crystal & symmetry & case & method & remark & result \\
\hline
Zr3Te & P4/mmm, no. 123 & (110) surface plane, slab thickness = 7.8 Å & PBEsol & - & surface energy γ 1.4 J/m² \\
Mg3Hf2TiN6 & - & (100) film, about 13 Å thick (on the ordered crystal's own axes), with Ca for the outermost Mg & HSE06 & - & calculated lowest direct band-gap energy E_dir 1.811 eV \\
HfTaS2Se2 & P3m1, no. 156 & neutral missing Se atom (VSe) (next to 3 Hf), 24-atom host supercell & r2SCAN+D3(BJ) & - & density of electronic states g(E) within roughly 0.4 eV on either side of the Fermi level 0.480 states/eV per atom \\
La2Rh2Pd & P4/mbm & (101) surface, 6.9 Å film & optB88-vdW & doubtful: it includes the strain energy of another functional's geometry & surface energy γ 1.3 J/m² \\
Sc2NbB6 & P6/mmm, no. 191 & C atom occupying a B lattice site (CB), 16.7% C substitution & r2SCAN+rVV10 & doubtful: the average over energy may be far from the value at the Fermi level itself, and can even change the other way & density of electronic states g(E) within roughly 0.4 eV on either side of the Fermi level 0.128 states/eV per atom \\
TiCo2Ni & P4/mmm, no. 123 & - & r²SCAN & doubtful & cell length a 3.541 Å; c 3.688 Å \\
Cd3Zn2S5 & Imm2 & (100) surface, 7.9 Å film & PBEsol & - & ionization energy 6.0 eV \\
V3Mo3B4 & C2, no. 5 & Nb atom occupying a vanadium lattice site (Nb_{V}) (6-fold site), 1 in every 9 substituted & LDA & doubtful: it includes the strain energy of another functional's geometry & substitutional energy 0.3 eV \\